compound, case, method, remark, result
substitutional Al at the Co site 4.3 Å below the Co/Si-terminated CoSi(100) surface, -, BEEF-vdW on rescaled rev-vdW-DF2 geometries, the same calculation in rev-vdW-DF2 missed its lab check on pure metals; the clean slab may be magnetic, substitution energy of Al for Co relative to solid Al and ferromagnetic bulk Co 1.60 eV
substitutional Al atom in the top layer of Pd(100), -, BEEF-vdW on rescaled rev-vdW-DF2 geometries, the same calculation in rev-vdW-DF2 missed its lab check on pure metals, "substitution energy E_sub (Al on the Pd site, elemental solid reference states) -2.30 eV; E_seg (vs. equivalent site 3.9 Å deep, negative when this site is preferred) 0.43 eV"
O_Cu in Cu(110) (site depth 1.2 Å), relaxed O position: off-site, rev-vdW-DF2, "this method missed its lab check on pure metals; metastable, as a structure with a displaced host atom lies lower", "substitution energy of O for Cu (O referenced to gas-phase H2O minus H2, Cu to solid Cu) 1.03 eV; E_seg (vs. equivalent site 3.7 Å deep, negative when this site is preferred) -1.49 eV"
Br_Mo in Mo(111) (site depth 5.2 Å), -, BEEF-vdW on rescaled rev-vdW-DF2 geometries, the same calculation in rev-vdW-DF2 missed its lab check on pure metals, formation energy of substitutional Br on the Mo site relative to HBr(g) − 1/2 H2(g) and Mo(s) 4.17 eV